Calculated properties

PbS in No. 63, under 6 GPa pressure
functional: mBJ
remark: doubtful
imaginary part of the refractive index at 589 nm: 0.344